Simulation summary

ordered Na0.75Li0.25 [Immm], (0 1 0)-oriented surface / DFT (r2SCAN) / surface energy 0.3 J/m²
ThGeO4 [I4_1/amd], (1 0 0)-oriented surface, atoms: as cut, against: GaAs / band alignment (HSE06, as a correction to r2SCAN) / barrier for electrons from GaAs by HSE06 1.10 eV / barrier for holes from GaAs by HSE06 3.39 eV / limiting barrier from GaAs by HSE06 1.10 eV
TaV2C [Cmcm], dilute Br solute / DFT (r2SCAN) / heat of solution of Br on C's site 2.66 eV / heat of solution of Br on C's site at saturation 4.58 eV / change of volume by one atom of Br on C's site 12.3 Å³
Mg2MnNb2O8 [C2/c] / hybrid DFT (HSE06) / calculated least direct gap 3.99 eV / density 4.69 g/cm³ / energy above competing phases 2 meV/atom
MgAuZn [Cmcm] / r2SCAN+rVV10 / shear modulus 34 GPa / Young's modulus 91 GPa
InSiAs [Imm2] / hybrid DFT (HSE06) / calculated band gap 1.2 eV
fergusonite YNbO4 / DFT (r2SCAN) / elongation of the equilibrium shape 1.08 / flatness of the equilibrium shape 1.37 / share of the equilibrium shape on its main form of face 30 % / mean surface energy of the equilibrium shape 1.08 J/m² / formation energy of a 5 nm particle -3.353 eV per atom / sphericity of the equilibrium shape 0.91
LiRu15B24 [P3m1], dilute Li solute / DFT (r2SCAN) (remark: with the Li on B) / heat of solution of the dopant 1.08 eV / heat of solution of the dopant at saturation 1.45 eV / change of volume by one atom of the dopant 2.9 Å³ / binding energy of the dopant with a vacancy -0.38 eV
W2O5 [Cmmm] / DFT (r2SCAN) / density 8.05 g/cm³ / energy above competing phases 67 meV/atom / cohesive energy 6.47 eV/atom / states at Fermi level 0.16 per eV per atom
LiGe2N3 [Cmc2_1] / r2SCAN+rVV10 / shear modulus 94 GPa / Young's modulus 231 GPa
stannite Ag2CdGeSe4 / hybrid DFT (HSE06) / calculated least direct gap 0.88 eV
ZnSb4(NH3)6S7 [P-1], (0 0 1)-oriented surface, atoms: as cut / band alignment in G0W0 (on r2SCAN's bands) / ionisation energy by G0W0 6.57 eV / electron affinity by G0W0 3.64 eV